Cu at the Σ5 (310)[001] symmetric tilt grain boundary in bcc Mo, substituting for Mo, 3.19 solute atoms per nm²
functional: PBEsol + Landauer transport
remark: the same calculation in r2SCAN missed its lab check on pure metals' clean boundaries; the solute changed the boundary's structure; may not be converged
solute-induced increase in specific grain boundary resistance: 0.213 fΩ m²
RA product: 0.851 fΩ m²
mean electron reflection probability: 51.9 %
specific Landauer conductance (per unit area): 0.6094 ×10¹⁵ S/m²